Computed values

With learned potential, on a structure that it relaxed and DFT didn't, we obtain for the (010) surface of ScMg4NbRh4 [Cmmm] a MLIP adsorption energy of CO at the MLIP-relaxed geometry, without DFT relaxation of -0.36 eV. With r²SCAN, we obtain for HgZr4N3 [No. 194] a mean atomic volume of 14.6 Å³ per atom. With r²SCAN, we obtain for V_N⁰ in CuNi15Th16N32 [No. 87] (N-rich) a formation energy E_f of 0.38 eV. With HSE06, we obtain for Sr11CaGdBi11Cu12S36 [No. 6] a computed band gap Eg of 2.16 eV. Calculations on La3Y2Hf5N10 [No. 160] with r²SCAN yield a G of 136 GPa and a Young's modulus E of 332 GPa. In the lab, BaSe (B1, Fm-3m) shows a density of 5.02 g/cm³. In the lab, BaSe (NaCl structure, Fm-3m) shows a smallest direct gap of 3.66 eV (2 K, at X). With HSE06, we obtain for BaSe [No. 194] a computed smallest direct gap of 3.06 eV, a density of 4.88 g/cm³ and a ΔE vs. competing phases of 96 meV/atom. Calculations on Y2Mg2O5 [No. 58] with r2SCAN+U yield a computed smallest direct gap of 4.41 eV. Calculations on HfTaTc2 [No. 225] with r²SCAN yield a density of 13.98 g/cm³, a ΔE vs. competing phases of 6 meV/atom, an E_coh per atom of 7.27 eV atom⁻¹ and a density of states at the Fermi level of 0.78 per eV per atom. With r²SCAN, we obtain for Ba2BiInO6 [No. 225] a mean atomic volume of 15.2 Å³ per atom. Calculations on La4Ru [No. 141] with r²SCAN yield a bulk elastic modulus of 31 GPa. With HSE06, we obtain for ordered In1.5Ga0.5O3 [No. 206] (remark: or more) a smallest HSE06 direct gap between the first and second conduction bands near the band edge of 3 eV. With r2SCAN+U+rVV10, we obtain for NiVTcO7 [No. 147] a mean atomic volume of 12.1 Å³ per atom. Calculations on NbMoSe [No. 129] with rev-vdW-DF2 yield a magnetic moment per atom of 0.00 μB per atom. With r2SCAN+rVV10, we obtain for NaSc2Ta2N5 [R-3m] an enthalpy of formation of -1.64 eV atom⁻¹. With r²SCAN, we obtain for K2BiNbO6 [No. 225] a density of 5.84 g/cm³, a ΔE vs. competing phases of 30 meV/atom and an E_coh per atom of 4.75 eV atom⁻¹. Calculations on MoGeSi [Pnma] with r²SCAN yield a computed band gap Eg of 0.00 eV.